## w-AlN, Pt-on-Al substitution, charge +2, spin 1/2, about Cs symmetry, nucleus: Al with 4 N at 1.85 to 1.94 Å, 2.97 Å from the atom with the most spin, mean of 2 alike
DFT-HSE06 results
quadrupole coupling constant CQ(²⁷Al): 8.32 MHz
asymmetry of the EFG tensor: 0.76
N↑ − N↓ in the atom's Voronoi cell: 0.000 electrons
s-orbital spin population in the atom's PAW sphere: -0.001 electrons
spin-up minus spin-down p occupation in the atom's PAW sphere: -0.001 electrons
Nd↑ − Nd↓ in the atom's PAW sphere: 0.001 electrons

## theta-Al2O3, complex formed by a Mg-on-Al substitution and a Si-on-Al substitution, charge -1, spin 1/2, on the Al site with 4 O at a mean 1.77 Å and the Al site with 6 O at a mean 1.93 Å, about C1 symmetry, nucleus: Al with 6 O at 1.86 to 2.00 Å, 3.27 Å from the atom with the most spin
DD-PBE0 on HSE06 geometries results
remark: this charge is never the stable one
quadrupole coupling constant CQ(²⁷Al): 2.86 MHz
N↑ − N↓ in the atom's Voronoi cell: 0.010 electrons